Si<sub>40</sub>C<sub>44</sub>H<sub>60</sub> model of a-SiC:H at 42 at% H, one CO2 molecule; transition-state theory on r2SCAN on r2SCAN+rVV10 geometries (remark: not checked against measurements; the glass is a bond-switching model; for the intact gas, which may also react with the glass; uncertain by an order of magnitude or more; a real film may be far more permeable; in some cells the barrier is only a lower bound for its path); log10 of the permeability in mol/(m s Pa) (dilute gas, 25 °C, median over 5 cells): -52.0; log10 of the permeability in mol/(m s Pa) (dilute gas, 200 °C, median over 5 cells): -38.7; log10 of the permeability in mol/(m s Pa) (dilute gas, 400 °C, median over 5 cells): -31.9
non-crystalline HfO<sub>2</sub> with 6.7 surface OH groups per square nanometer, reaction Hf(NMe2)4 → HfC8H24N4(H)* (in which the surface's O-H bond parts, with what it took from the surface in brackets; Hf(NMe2)4 = tetrakis(dimethylamido)hafnium) at a full inhibitor layer of ethanol (bound by EtOH + OH* → C2H5O* + H2O; 5.9 per nm²), less one molecule per cell,, 1.19 nm² surface unit cell, gas-phase pressure of 10 Pa; transition-state theory on r2SCAN+rVV10 (remark: not checked against measurements; one patch of a glass that a learned potential made; with estimated vibrations); log10 of the prefactor of the reaction from the adsorbed state in s⁻¹ (250 °C): 9.9; log10 of the rate constant of the reaction from the adsorbed state in s⁻¹ (250 °C): 3.6
gaseous PdCl2, name: palladium dichloride; ωB97M-V without VV10//ωB97X-D3(BJ); dipole moment: 0.00 D
planar-constrained hexagonal h-GaN with 25% of the cations replaced by Sc, in-plane lattice fixed to that of wurtzite (0001) at +3% biaxial strain, one Ga<sub>36</sub>Sc<sub>12</sub>N<sub>48</sub> special quasirandom structure; HSE06 on r2SCAN+rVV10 geometries (remark: not checked against measurements); highest filled level relative to the wurtzite film's (aligned at the anions): 0.56 eV; lowest empty level relative to the wurtzite film's (aligned at the anions): 0.30 eV
the gas-phase dissociative ionization e⁻ + CHF2CHF2 → CHF2CF2 + H⁺ + 2 e⁻, parent molecule: 1,1,2,2-tetrafluoroethane; ωB97M-V//ωB97X-D3(BJ); thermochemical threshold energy at 0 K: 17.83 eV
fourth intermediate in the aqueous cleavage of the Si-N bond of Si(NH2)3-NHSiH3 (a cluster model of silicon nitride) by acid hydrolysis with H3O⁺, 3 further explicit waters, etchant at 1 mol/L, associative path; at this point: adduct; ωB97M-V/SMD//B3LYP-D4; Si-N Wiberg bond order (bond to the leaving group): 0.67; intrinsic atomic orbital charge on the central Si: 1.74 e; intrinsic atomic orbital charge on the leaving N: -1.19 e
amorphous-like RuO<sub>2</sub> layer on Ru(0001) with 3.8 surface OH per nm² (modelling Ru's native oxide), tricarbonyl(trimethylenemethane)ruthenium adsorbed on a full inhibitor layer of (dimethylamino)trimethylsilane (bound by SiMe3(NMe2) + H* → SiC3H9* + C2H7N; 2.5 per nm²), 1.57 nm² supercell; transition-state theory on optB88-vdW//r2SCAN+rVV10 (remark: not checked against measurements; its electronic state is in doubt; one patch of a glass that a learned potential made; with estimated vibrations); log10 of the rate constant of molecular desorption in s⁻¹ (150 °C): 10.9; log10 of the rate constant of molecular desorption in s⁻¹ (250 °C): 12.2; log10 of the rate constant of molecular desorption in s⁻¹ (350 °C): 13.0
reaction MoH2(Cp)* → MoH2* + (Cp)* on Si-terminated tetragonal MoSi2(112); r2SCAN+rVV10//rev-vdW-DF2 (remark: this method puts whole depositions too far uphill; the surface itself rearranges); reaction energy (each species adsorbed separately): 0.59 eV
gas-phase dissociative electron attachment e⁻ + ZrCl3(OtBu) → ZrCl2(OtBu)⁻ + Cl; PBE0-D3(BJ)//ωB97X-D3(BJ) (remark: not checked against measurements); thermochemical threshold energy at 0 K: 4.21 eV
1.3×10²¹ cm⁻³ B-doped SiC (polytype 4H, P63mc, Si-site dopant fraction 2.78%), neutral dopants periodically arranged on hexagonal sites (4 C neighbors, symmetry 3m), undoped lattice constants from r2SCAN, SOC omitted; TASK on r2SCAN geometries (remark: the same calculation in HSE06 missed its lab check; another form is close in energy, and other methods may prefer it); theoretical change in the band gap (undoped host with as many holes in jellium): 0.035 eV; optical effective mass (undoped host with as many holes in jellium): 1.02 m_e; unscreened plasma energy (undoped host with as many holes in jellium): 1.35 eV
amorphous In-Ga-Zn oxide (In:Ga:Zn = 3:2:1), O atom (bonded to 2 In and 2 Zn at 1.95 to 2.26 Å), defect-free, quenched sample 1; DFT (r2SCAN) (remark: such values missed their lab check; a learned potential made the glass; the sign means little, as η is near 1); quadrupole coupling C_Q of ¹⁷O: -1.00 MHz; field-gradient asymmetry η: 0.97
low-cristobalite SiO<sub>2</sub>(101) carrying 4.9 NH<sub>2</sub> per 100 Å², reaction N-H* + AlMe3 → N-AlMe2* + CH4 (first ligand exchange), 1.63 nm² supercell; transition-state theory on RPBE//r2SCAN+rVV10 (remark: r2SCAN+rVV10 missed its lab check on barriers; the surface is metastable, as it has a lower form); log10 of the rate constant of crossing the barrier in s⁻¹ (from the adsorbed state, 100 °C): -3.0; log10 of the rate constant of crossing the barrier in s⁻¹ (from the adsorbed state, 200 °C): 0.1; log10 of the rate constant of crossing the barrier in s⁻¹ (from the adsorbed state, 300 °C): 2.2; log10 of the rate constant of crossing the barrier in s⁻¹ (from the adsorbed state, 400 °C): 3.6
Cl-passivated Ge(110), reaction GeH4(g) + Cl* → GeH3* + HCl(g) (exchange with a surface group; the two bonds swap partners) at a surface Ge atom, 1.36 nm² surface cell; r2SCAN+rVV10 (remark: not checked against measurements; a state may be no true minimum; includes the strain of a crowded layer); reaction energy (from the separated reactants to the adsorbed products, before desorption): 2.03 eV
gaseous PtF3⁻, singlet, anion of: platinum trifluoride; PBE0-D3(BJ)//ωB97X-D3(BJ); electronic energy of the triplet relative to the singlet: 0.33 eV
KSn2 (P63/mmc), r2SCAN structure; DFT (PBEsol); mean Fermi velocity: 8.29 ×10⁵ m/s
adsorbed CH on W(110); rev-vdW-DF2 (remark: this method missed its lab check); formation energy (against CH4(g) and H2(g)): -0.11 eV
AlN(0001)-(2×2):H with N adatoms, reaction Mg(C5H5)2(g) + H* → MgC5H5* + C5H6(g) (exchange with a surface group; the molecule's C atom bonds to the surface group's H atom, and the rest of the molecule stays on the surface) at a surface N adatom, 1.00 nm² surface cell; r2SCAN+rVV10; zero-point correction to the reaction energy (from the separated reactants to the separated products): -0.03 eV
L12 Ni3Si(111) with a flat, clean surface, smallest surface unit cell; PBEsol + Boltzmann transport (remark: the same calculation in r2SCAN missed its lab check on pure metals); diffuseness 1 - p of electron scattering (share of drift momentum lost, 0 if specular): 0.615; added resistivity times thickness per surface of a thick film: 34.27 μΩ cm nm; diffuseness 1 - p of electron scattering (share of drift momentum lost, 0 if specular) (before relaxation): 0.619; added resistivity times thickness per surface of a thick film (if it were fully diffuse): 55.69 μΩ cm nm
amorphous Ga2O3, O atom (bonded to 3 Ga; 3.28 Å from the defect) at interstitial H (charge +1; as a hydroxyl; nearest metals Ga at 2.5 Å, Ga at 2.7 Å, Ga at 2.8 Å, Ga at 2.8 Å and Ga at 2.8 Å); LAK on r2SCAN geometries (remark: such values missed their lab check; a learned potential made the glass); quadrupole coupling C_Q of ¹⁷O: 4.99 MHz
anatase TiO2, (112) film at 0% biaxial strain, space group I41/amd, the ideal anatase cell's axes a ≤ b; DFT-LDA (remark: not checked against measurements); lattice constant a: 3.742 Å; lattice constant b: 3.742 Å; lattice constant c: 9.462 Å; volume per formula unit: 33.13 Å³
amorphous In-Ga-Zn oxide (In:Ga:Zn = 1:1:2), O atom (bonded to 4 Zn at 1.94 to 2.06 Å), defect-free, quenched sample 5; LAK on r2SCAN geometries (remark: such values missed their lab check; a learned potential made the glass); quadrupole coupling C_Q of ¹⁷O: 2.75 MHz
RuO<sub>4</sub>/SiH<sub>4</sub> thermal ALD process for Ru on Ru(10-15), doses: 10 Pa for 2 s then 100 Pa for 10 s, with 5 s purges; a mean-field microkinetic model on optB88-vdW//rev-vdW-DF2 (worse than guessing on published processes) (remark: this model missed its lab check; every site acts as a step edge in the model; saturation is unsure, as dense layers rebuild the surface; no growth of Ru, with solid SiO2 favoured; that may be false, as this functional puts deposition too far uphill); net Ru growth per cycle (100 °C): 0.00 atoms/nm²; net Ru growth per cycle (200 °C): 0.00 atoms/nm²; net Ru growth per cycle (300 °C): 0.00 atoms/nm²
gaseous ZrF4⁺, doublet, cation of: zirconium tetrafluoride; ωB97X-D3(BJ); zero-point energy: 0.204 eV; lowest harmonic wavenumber: 68 cm-1; highest harmonic wavenumber: 773 cm-1
ALD surface step HCOOH* + Br* → HCOO* + HBr* on Mo(110) with 5.3 nm⁻² of preadsorbed Br, surface cell area 1.12 nm²; harmonic transition-state theory on r2SCAN+rVV10//rev-vdW-DF2 (remark: the same calculation in rev-vdW-DF2 missed its lab check on clean surfaces' barriers; the layer rearranges into a higher form than its reference, and a lower one may exist); log10 of the forward rate constant in s⁻¹ (200 °C, per site at unit coverages): -0.6; log10 of the forward rate constant in s⁻¹ (300 °C, per site at unit coverages): 1.8; log10 of the forward rate constant in s⁻¹ (400 °C, per site at unit coverages): 3.5; log10 of the backward rate constant in s⁻¹ (300 °C, per site at unit coverages): 9.6